Calculated properties

Within r²SCAN, GaAlS3 (R3c) is found to have a cell volume per atom of 17.7 Å³ per atom.
A (100) surface slab of TiCo2Al (thickness ≈ 9 Å, indices referred to the ordered cell, Ga substituted for the outermost Al) was studied in GGA-PBEsol (remark: doubtful: the cells may be in different spin or electronic states, so their differences needn't come from the stated change), where its magnetic moment per atom equals 0.13 μB/atom.
Within GGA-PBEsol, the (100) surface of CdSbP (C2) (6.6 Å film) is found to have an EA of 4.46 eV.
An antimony dopant on a tungsten site (site 1 of 2) in SnW2MoS8 (Pmm2) (site fraction 1/4) was studied in r²SCAN+D3(BJ), where its density of states within about 0.4 eV of the Fermi energy equals 0.270 states/eV per atom.
A sulfur dopant on a tellurium site in Sc2SbTe (P4/mmm) (site fraction 1/8) was studied in r²SCAN, where its lattice parameter a equals 4.135 Å, its c-axis lattice parameter equals 5.844 Å, its mean dopant-site bond length (CN = 6) equals 2.623 Å and its change in average atomic volume equals -1.692 %.
Within HSE, the (001) surface plane of MnAu2Sn6 (Immm) (21.4 Å thick film) is found to have a calculated band gap of 0.00 eV.
Within vdW-DF-C09, LaNiCu2 (R3m) is found to have a density of states within about 0.4 eV of the Fermi energy of 0.606 states/eV per atom.
A neutral iridium vacancy defect in VMnIr2 (P4/mmm) (32 atoms per supercell) was studied in r²SCAN (remark: doubtful), where its density of states within about 0.4 eV of the Fermi energy equals 0.820 states/eV per atom, its spin polarisation of the electronic states near the Fermi level equals -30.26 %, its total magnetization of the cell equals 17.38 μB and its maximum spin magnetic moment on a single atom equals 3.372 μB.
A (010) surface slab of PtCoGe (thickness ≈ 9 Å, indices referred to the ordered cell) was studied in r²SCAN, where its work function φ equals 5.00 eV.
The (010) surface of Ca2NiWO6 (P21/c) (11.0 Å film) was studied in r²SCAN+rVV10, where its maximum spin magnetic moment on a single atom equals 1.674 μB.
Within r²SCAN, a gold dopant on a nickel site (site 1 of 4) in Ti4Ni4Ge3Si (Pm) (site fraction 1/8) is found to have a lattice parameter a of 6.242 Å, a unit-cell edge length b of 3.734 Å, a c-axis lattice parameter of 7.139 Å, a mean dopant-site bond length (CN = 12) of 2.740 Å and a change in average atomic volume of 2.526 %.
Within r²SCAN+D3(BJ), gallium monosulfide (C2/m) is found to have an orientationally averaged effective hole mass (harmonic average) of 0.781 mₑ.
A nitrogen dopant on an oxygen site in Mg3ZnO4 (P-43m) (site fraction 1/16) was studied in GGA-PBEsol, where its calculated width of the largest electronic gap close to EF equals 1.873 eV and its calculated energy of the lowest unoccupied state relative to the highest occupied state equals 0.000 eV.
In experiments on PuP (Fm-3m), the ordered moment is 0.77 μB (NaCl type, for Pu, neutron diffraction). Within GGA-PBEsol, NaCl-type plutonium phosphide is found to have a density of states within about 0.4 eV of the Fermi energy of 2.851 states/eV per atom, a spin polarisation of the electronic states near the Fermi level of 94.10 % and a maximum spin magnetic moment on a single atom of 4.503 μB.
A nanosheet of BiInSb2Se6 (Cm) (1-layer slab) was studied in r²SCAN+D4, where its energy of cleavage equals 0.25 J/m².
A tin dopant on an antimony site (next to 4 Ga) in InGa4As2Sb3 (I-4m2) (site fraction 1/15) was studied in DFT-LDA (remark: doubtful: it includes the strain energy of another functional's geometry), where its substitution energy E_sub equals 0.76 eV.